hexagonal Cu$_3$Ge (copper germanide) (space group #194), (0001) facet, 12.5 Å thick film; r2SCAN; vacuum work function 4.73 eV; vs measured: Cu3Ge (ε1 (orthorhombic), Pmmn): work function 4.47 eV (film, epitaxial on c-plane sapphire, twinned, average over surface, KPFM)
Ir$_4$Co intermetallic, slab cut parallel to the (0001) plane, thickness ≈ 11 Å, indexed as {111} in the underlying cubic cell; r2SCAN; vacuum work function 5.54 eV